Calculated properties

Formula & Symmetry & Case & Functional & Result \\
\hline
Sc$_{3}$Hf$_{4}$N$_{8}$ & #12 & - & anisotropic Eliashberg theory in r2SCAN & T$_{c}$ (anisotropic Eliashberg, r2SCAN) 0.7 K \\
SnSi2Te6 & C2/c & temperature: 600, bands: hse06, carriers: holes, doping: 19 & r2SCAN's bands fitted to HSE06's (without spin-orbit coupling) & input band gap at the HSE06 level 1.17 eV \\
GdNiSi$_{3}$(001) & #65 & - & r2SCAN+rVV10 & γ$_{surf}$ 1.95 J/m2 \\
brownmillerite Sr2In2O5 & Ima2 & (110) surface & r2SCAN & γ$_{surf}$ 1.26 J/m2 \\